tetragonal Rh3YP (space group I4mm), neutral interstitial phosphorus, calculated in a cell of 25 atoms by HSE06 -> density of states within about 0.4 eV of the Fermi level 0.344 states/eV per atom
La3Pd8Cu (space group Cm), neutral La vacancy (next to 1 Cu, 3 La and 12 Pd), 36-atom cell by PBEsol -> density of states within about 0.4 eV of the Fermi level 0.520 states/eV per atom
orthorhombic AgLaSi (space group Cmcm) by r2SCAN+D3(BJ)+SOC -> density of states within about 0.4 eV of the Fermi level 0.388 states/eV per atom
triclinic ZnZr6N (space group P-1), bismuth dopant on a zirconium site (13-fold site), 1-in-18 replacement by optB88-vdW -> density of states within about 0.4 eV of the Fermi level 0.818 states/eV per atom